Calculated properties

According to N12, rhombohedral HgS2Sn (R-3m) has a lowest optical phonon at the zone centre (negative if imaginary) of 16.75 cm⁻¹.
At the PET-OMat-S (machine-learned potential) level, tetragonal cadmium diarsenide (I4122) shows a lowest optical phonon at the zone centre (negative if imaginary) of 45.42 cm⁻¹.
According to r2SCAN, triclinic Al2GaIn5O12 (P1) has a lowest optical phonon at the zone centre (negative if imaginary) of 111.0 cm⁻¹, a mean electronic relative permittivity of 3.962 and a long-wavelength refractive index (mean over directions) of 1.991.
According to Stillinger-Weber (force field), CdZn2S3 (P3m1) (at 1.5 GPa) has a lowest optical phonon at the zone centre (negative if imaginary) of 83.59 cm⁻¹.
According to SevenNet-0 (machine-learned potential), wolframite-type ScTaO4 (P2/c) (+1.5% biaxial strain in the (010) plane) has a lowest optical phonon at the zone centre (negative if imaginary) of 95.88 cm⁻¹.
At the PET-OMat-S+D3(BJ) (machine-learned potential) level, monoclinic AlClS (P21/m) shows a lowest optical phonon at the zone centre (negative if imaginary) of 74.73 cm⁻¹.
According to PET-OMat-S (machine-learned potential), cubic Co2ScSn (Fm-3m) (at 5 GPa) has a lowest optical phonon at the zone centre (negative if imaginary) of 194.4 cm⁻¹.
According to MACE-MPA-0 (machine-learned potential), Mg3TaN3 (Cmcm) has a lowest optical phonon at the zone centre (negative if imaginary) of 50.46 cm⁻¹.
According to Stillinger-Weber (force field), monoclinic Cd2HgSe4Zn (Cm) (+1.6% biaxial strain in the (001) plane, other dimensions held) has a lowest optical phonon at the zone centre (negative if imaginary) of 61.77 cm⁻¹.
At the BEEF-vdW level, trigonal Ga4In2PSb5 (P3m1) (+2.4% biaxial strain in the (11-20) plane) shows a lowest optical phonon at the zone centre (negative if imaginary) of 26.05 cm⁻¹.
At the GFN1-xTB (tight binding) level, orthorhombic B3N2P (C222) shows a lowest optical phonon at the zone centre (negative if imaginary) of 353.5 cm⁻¹.
According to PET-MAD-S 1.6 (machine-learned potential), rhombohedral MoTa2W4 (R-3m) has a lowest optical phonon at the zone centre (negative if imaginary) of 115.3 cm⁻¹.
According to PBEsol, hexagonal BaCCdF2O3 (P63/m) has a lowest optical phonon at the zone centre (negative if imaginary) of 53.18 cm⁻¹, a mean electronic relative permittivity of 3.101, a long-wavelength refractive index (mean over directions) of 1.761 and a birefringence (extraordinary less ordinary index) of -0.123.
At the rVV10 level, rhombohedral Ca3S4Sb2Te2 (R-3m) shows a lowest optical phonon at the zone centre (negative if imaginary) of 25.16 cm⁻¹.
According to PET-MAD-S 1.6 (machine-learned potential), SrAg2PbS4 (I-42m) (-0.75% uniaxial strain along [100]) has a lowest optical phonon at the zone centre (negative if imaginary) of 51.81 cm⁻¹.
According to PBEsol, tetragonal CHf3N3Zr (P4/mmm) has a lowest optical phonon at the zone centre (negative if imaginary) of 108.7 cm⁻¹, a resistivity from phonons at 300 K (in the basal plane) of 13.63 μΩ cm, a resistivity from phonons at 300 K (along c) of 18.16 μΩ cm, an electron-phonon coupling constant λ of 0.625 and an electrons' mean free path at 300 K of 6.273 nm.